{"formula": "hexagonal WO3", "sg": "P6/mmm", "case": "+3.38% shear strain between [1-100] and [0001]", "experimental value": "unstrained WO3 (P21/c): smallest direct gap 3.5 eV (direct optical gap, photoelectrochemical)", "xc": "evGW0@PBEsol", "calculated minimum direct band gap [eV]": 2.348}
{"formula": "In6AlAs6P", "sg": "R3m", "case": "-2% biaxial strain in the (0001) plane", "xc": "HSE06", "calculated minimum direct band gap [eV]": 0.793, "ΔE vs. the undeformed cell [meV/atom]": 9.661, "mean in-plane stress (negative in compression) [GPa]": -2.869}